{"compound": "MnPt", "space_group": "Pmma", "method": "PBEsol", "remark": "not the ground state", "frequency of the lowest Γ-point optical mode (negative values denote imaginary frequencies) [cm⁻¹]": 31.22}
{"compound": "BiBr₃Cl₃Li₂Rb", "space_group": "P1", "system": "+1% biaxial strain in the (100) plane, other dimensions held", "method": "r²SCAN", "mean nearest-neighbor separation [Å]": 2.700, "minimum first-shell distance around Rb [Å]": 3.297, "longest center-to-vertex distance in the Rb coordination polyhedron [Å]": 3.617}